DFT results

Compound, Case, Method, Remark, Quadrupole coupling C_Q of ⁶⁷Zn [MHz]
InGaZnO₄ with an amorphous structure, "Zn atom (bonded to 4 O; 2.52 Å from the defect) at an O vacancy (charge +2; the missing O was bonded to 2 In, 1 Ga and 1 Zn; nearest metals In at 2.3 Å, In at 2.3 Å, Zn at 2.5 Å, Ga at 2.9 Å and Ga at 3.2 Å)", HSE06 on r²SCAN geometries, such values missed their lab check; a learned potential made the glass, -37.6